r2SCAN+rVV10 run on C22H28MgN2O10 (P-1) finished: nearest neighbours (H–O) = 0.98 Å, nearest neighbours (H–C) = 1.08 Å, nearest neighbours (C–O) = 1.26 Å, nearest neighbours (N–C) = 1.33 Å, nearest neighbours (C–C) = 1.37 Å, nearest neighbours (Mg–O) = 2.02 Å